Calculated properties

At the r2SCAN on HSE06 geometries level, an aluminum–oxygen defect pair (Al_Si–O_i) in β-silicon nitride (charge +1, spin 1, about C1 symmetry, nucleus: O with 1 N at 1.45 Å and 1 Al at 1.92 Å, part of the defect, 3.63 Å from the atom with the most spin) (remark: the sign means little, as η is near 1) shows a ¹⁷O NQCC of -14.8 MHz.
According to r2SCAN+rVV10, Sc-doped zinc-blende GaN (58.3% of cations replaced) (stress-free, one quasi-random Sc28Ga20N48 cell) (remark: not checked against measurements) has a ΔE relative to wurtzite of 125.6 meV per formula unit.
At the r2SCAN+rVV10 level, a surface Co atom (bonded to 9 Co, and to C of the adsorbate; level with the adsorbate-free surface's top heavy atom) beside reacted PhSH (split into C6H5S (on Co) and H (on Co)) on clean Co(0001) surface (coverage 1.19 per nm²) (remark: other products may be lower) shows a minimum Co–Co bond length of 2.40 angstrom, a length of the longest cobalt–cobalt bond of 2.52 angstrom and a surface–adsorbate Co–C bond length of 1.99 angstrom.
According to r2SCAN + Boltzmann transport with electron-phonon scattering, B2 ScCu (Pm-3m) (remark: this method missed its lab check on Hall coefficients for a constant mean free path) has an ordinary Hall effect (OHE) coefficient at 295 K (weak field, negative for electrons) of 0.166 ×10⁻¹⁰ m³/C and a Hall mobility limited by electron-phonon scattering at T = 295 K of 0.74 cm2/V·s.
According to r2SCAN meta-GGA, a neutral aluminum monovacancy in vanadium aluminum carbide (V2AlC) (P63/mmc) (remark: not checked against measurements) has a defect formation energy with the Al chemical potential set to bulk Al of 2.98 eV.
According to HSE06 hybrid DFT, a carbon atom occupying a tellurium lattice site in zinc telluride (ZnTe) (with the pure elements as reservoirs) (remark: not checked against measurements) has a formation energy with the Fermi level at midgap of 4.13 eV, a most stable charge state with the Fermi level at midgap of -2 e, a formation energy (charge 0, Fermi level at VBM) of 5.94 eV, a formation energy (charge -1, Fermi level at VBM) of 6.00 eV and a formation energy (charge -2, Fermi level at VBM) of 6.46 eV.
According to rev-vdW-DF2, solid Y(C9H19N2)(C5Me5)2 (C9H19N2 has SMILES CCC(=NC(C)C)[N-]C(C)C) (molecular crystal, space group P21/c, 4 formula units per primitive cell) has a mean Y-N bond length of 2.362 angstrom, a mean Y-C bond length of 2.690 angstrom, a closest approach of carbon and hydrogen atoms in different molecules of 2.43 angstrom, a shortest intermolecular d(C···C) of 3.39 angstrom and a shortest intermolecular d(H···H) of 2.26 angstrom.
At the HSE06-D3(BJ)//r2SCAN+rVV10 with a CCSD(T) cluster correction level, the reaction O-SiH3* + NH2 → O-SiH2* + NH3 (hydrogen abstraction by a radical; following O-H* + SiH3(NiPr2) → O-SiH3* + HNiPr2; the grafted Si is bonded to one O of the surface) on α-cristobalite SiO2(101) with 4.9 single silanols per nm² (1.63 nm² cell) (remark: not checked against measurements; depends by tenths of an eV on whether the radical is hydrogen-bonded; depends on whether the radical takes a hydrogen bond) shows a transition-state energy above the adsorbed reactants of 0.43 eV, an energy of the transition state with respect to the infinitely separated reactants of -0.03 eV, a reverse energy barrier from the product state before desorption of 1.21 eV and an overall activation energy (maximum energy increase from any state to any later state, including desorption) of 0.56 eV.
At the optB88-vdW on rev-vdW-DF2 geometries level, an ordered monolayer of the thiol C11H25NS (R-SH → RS* + ½ H2, R = 11-aminoundecyl) on bare Au(111) (remark: not checked against measurements; without the metal adatoms that real thiolates bind; without the herringbone reconstruction; a small difference, which magnifies errors) shows a reaction energy per additional molecule as coverage goes from 3.92 to 4.58 nm⁻² (negative if favourable) of -2.2 eV and a reaction energy per additional molecule as coverage goes from 4.58 to 5.49 nm⁻² (negative if favourable) of -1.2 eV.
According to r2SCAN+rVV10, the reaction Sn (adatom) + Ga (top layer) → Sn (top layer) + Ga (adatom) (an adatom's exchange into the top layer) on GaSb(110) surface without adsorbates (1.58 nm² cell) has a Bader charge of the reacting Ga atom at the transition state of 0.19 e and a Bader charge of the reacting Sn atom at the transition state of 0.39 e.
At the PBEsol + Boltzmann transport with a constant relaxation time level, Y3Ni4B4C3 (I4/mmm) (r2SCAN structure) (remark: the same calculation in r2SCAN missed its lab check on Hall coefficients for a constant mean free path) shows a low-field ordinary Hall constant at 295 K for a field applied along the a direction (positive if hole-like) of -4.52 ×10⁻¹⁰ m³/C, a 295 K low-field ordinary Hall coefficient (B along c, electrons negative, holes positive) of -5.54 ×10⁻¹⁰ m³/C and an orientationally averaged weak-field ordinary Hall coefficient at 295 K of -4.86 ×10⁻¹⁰ m³/C.
According to ωB97M-V/SMD//B3LYP-D4, the scission of the Si-N bond of Si(NH2)3-NH2 (a Si3N4 model cluster) by HF2⁻ in aqueous solution (3 further explicit waters, etchant at 1 mol/L, associative path) (remark: this method missed its lab check) has a Gibbs free energy of the reactant complex relative to the separated reactants at 25 °C of 19.1 kJ/mol, a ΔG of TS1 for Si-F bond formation at 25 °C with respect to the separate reactants of 31.9 kJ/mol, a Gibbs free energy of the first intermediate (adduct) relative to the separated reactants at 25 °C of -24.0 kJ/mol, a ΔG(IM2) relative to isolated reactants (adduct, T = 25 °C) of -24.1 kJ/mol, a ΔG‡(TS2) with respect to the separated reactants for Si–N bond scission at 25 °C of -1.2 kJ/mol and a Gibbs energy ΔG of the post-reactive complex relative to the reactants at infinite separation (25 °C) of -64.7 kJ/mol.
According to r2SCAN meta-GGA, Fd-3m Ge_(1−x)Bi_x with x = 0.463% (2.0×10²⁰ substitutional Bi atoms per cm³) (periodic array of neutral dopants, at the undoped r2SCAN lattice, no spin-orbit coupling, conduction band edge taken at L) (remark: the same calculation in HSE06 missed its lab check; the sampled k-points may miss some valleys) has an EF relative to the VB edge of 0.637 eV, an increase in the optical gap ΔEg,opt of 0.278 eV, a m*_opt (electrons) of 0.139 mₑ and a bare plasma frequency ωp of 1.42 eV.
At the r2SCAN + T-matrix and Boltzmann transport level, a bismuth atom occupying a carbon lattice site in 4H-silicon carbide (P63mc) (4H polytype, hexagonal (h) C site, charge +1, no free-carrier scattering, averaged over directions) (remark: this method missed its lab check on dopants that give free carriers; the defect's scattering is probably a little low) shows a kL (300 K, defect conc. 1e17 cm⁻³) of 424 W m-1 K-1, a κph (T = 300 K, n_def = 1 × 10¹⁸ cm⁻³) of 396 W m-1 K-1, a κL at 300 K with 1 × 10¹⁹ defects/cm³ of 290 W m-1 K-1 and a lattice thermal conductivity at 300 K for a defect concentration of 1 × 10²⁰ cm⁻³ of 122 W m-1 K-1.
According to r2SCAN meta-GGA, diffusion of the Si vacancy in bulk C54 TiSi2 (remark: this method missed its lab check) has an activation barrier for migration of 0.39 eV.
According to r2SCAN+rVV10, a free-standing (111) film of 5 cation layers cut from monoclinic (P21/c) HfO2 (at -1.5% biaxial strain, bare) (remark: not checked against measurements) has an interlayer separation Δz between cation planes 1 and 2 (plane 1 at the surface, two-face average) of 2.843 angstrom and an interlayer separation Δz between cation planes 2 and 3 (plane 1 at the surface, two-face average) of 2.852 angstrom.
According to ωB97M(2)//PBE0-D3(BJ), the gas-phase reaction BF3(C2H4) → BF3 + C2H4 (remark: this method missed its lab check; a ligand is only loosely held) has a bond dissociation enthalpy (BDE) at 298 K of 9.5 kJ/mol.
At the ωB97M-V/SMD//B3LYP-D4 level, Si-N bond breaking by H2O (aqueous, Si3N4 cluster model Si(NH2)2F-NHSiH3) (4 further explicit waters, in pure water, an alternative to the lowest path found, associative path) (remark: this method missed its lab check; ωB97M-V's Si-N barriers are far below those from measured etch rates) shows an overall free-energy barrier ΔG‡ (25 °C, largest climb from the reactants or any earlier minimum) of 59.3 kJ/mol.
According to transition-state theory on ωB97M-V//r2SCAN+rVV10, the reaction Si-H* + Hf(NMe2)4 → Si-Hf(NMe2)3* + HNMe2 (Hf(NMe2)4 = tetrakis(dimethylamido)hafnium) on 2×1 reconstruction of the Si0.5Ge0.5 (100) surface terminated with one hydrogen per dimerized atom (1.22 nm² cell, gas at 10 Pa) (remark: r2SCAN+rVV10 missed its lab check on sticking probabilities; a lower path may exist; one random arrangement of the alloy; with estimated vibrations) has a base-10 logarithm of the unimolecular rate constant from the adsorbed state in s⁻¹ at 250 °C of 4.7.
According to DFT (PBEsol), Li on Al's site in wurtzite AlN (P63mc) (charge -2) has a lithium–nitrogen distance for the 3 closest nitrogen neighbors of 2.00 angstrom, a longitudinal force constant ΦL(Li–N) for the 3 N atoms nearest to Li of 2.1 eV/Å², a d(Li–N) for the 4th nearest N atom of 2.05 angstrom and a bond-stretching force constant k between Li and its 4th closest N atom of 1.4 eV/Å².
According to r2SCAN on HSE06 geometries, a copper atom occupying a hafnium lattice site in ordered Hf0.5Zr0.5O2 (Pc) (polar orthorhombic phase, Hf and Zr in alternate (001) planes, charge +2, spin 3/2, about C1 symmetry, nucleus: Zr with 7 O at 2.02 to 2.27 Å, 4.8 Å from the atom with the most spin) (remark: hardly checked against measurements for such a metal; a lower, rearranged state exists; the isotropic part lacks core polarization; in a test radical the isotropic part was over 25% off the all-electron value) has a ⁹¹Zr anisotropic hyperfine coupling constant b (A∥ = a + 2b) of -0.14 MHz.
According to r2SCAN+rVV10, the reaction S-H* + MoO2Cl2 → S-MoO2Cl* + HCl (first ligand exchange) on SH/H-terminated Ge(100)-(2×1), one of each per dimer, with all SH groups on the same side of the dimer row (1.28 nm² cell) (remark: not checked against measurements) has an adsorption energy before reaction, E(adsorbed) − E(separated) of -0.65 eV, a reaction energy with both reactants and products at infinite separation of -0.10 eV, an energy of reaction from isolated reactants to isolated products, at the best site identified of -0.16 eV, a ΔE_rxn from the separated reactants to the adsorbed products, prior to desorption of -0.19 eV and a desorption energy of the gas-phase product of 0.10 eV.
At the r2SCAN+rVV10 level, the band of the in-plane vibration of H bonded to three Cu (the lower in wavenumber of 2 such; one mode per cell) at the reacting site after the step aniline → NHPh* + H* (aniline dissociates at a bond to H) on bare Cu(111) (0.9 nm² cell) (remark: not checked against measurements; the product may have lower forms) shows an absolute IR intensity A per cell (E-field perpendicular to the surface) of 0.0 km/mol.
According to r2SCAN+rVV10, the reaction B-O + H2 → B-H + H-O of one molecule with one B-O bond in borophosphosilicate glass with three B and two P to 14 Si (modelled as Si28B6P4O75) (at one 1.35 Å bond picked as typical, with the attacked B bonded to 3 O, and the leaving O to 1 B and 1 Si at an angle of 142° to the bond) (remark: this method missed its lab check on reaction energies; the glass is a bond-switching model) has an E(product) − E(empty glass) − E(free molecule) of 0.91 eV.